Computed values

## triclinic NiMn$_{2}$Fe$_{3}$(PO$_{4}$)$_{6}$ (space group #1)
r2SCAN+U results
calculated energy gap: 0.2 eV

## trigonal silver nickel ruthenium fluoride (AgNiRuF$_{6}$) (space group #163)
r2SCAN+U results
fluorine 2p occupation number per atom: 5.6
occupied F 2p band center relative to the valence band maximum: -5.62 eV

## rhombohedral scandium aluminum chromium oxide (Sc$_{2}$AlCrO$_{6}$) (space group #146)
hybrid DFT (HSE06) results
calculated smallest direct gap: 5.23 eV

## orthorhombic Ti$_{4}$Mn$_{3}$Pt intermetallic (space group #47)
DFT (r2SCAN) results
real relative permittivity (n² − k²) at 633 nm: 3.6
ε″(633 nm): 25